r2SCAN gives Ge-doped polar orthorhombic Hf0.5Zr0.5O2 (Pca2₁) with Ge on 6.25% of cation sites ((111) film, +2% biaxial strain, Hf15Zr15Ge2O64 SQS cell, homogeneous polarization switching with polar and spacer layers interchanged) (remark: not checked against measurements; another path to the same state is lower) an activation barrier for ferroelectric switching of 14.8 meV per formula unit.
r2SCAN+rVV10 predicts that wurtzite-structure AlN containing 4.17 at.% magnesium and 2.08 at.% tantalum relative to total cations (zero pressure, single Al45Mg2TaN48 SQS realization, uniform (no nucleation or domain walls) switching through the layered hexagonal structure) (remark: not checked against measurements) has an activation barrier for ferroelectric switching of 193.5 meV per formula unit, an energy of the switched state referenced to the as-built state, dopants staying on the same sites of 1.2 meV per formula unit and a spontaneous polarization Ps (half the switched charge along c) of 132.5 μC/cm2.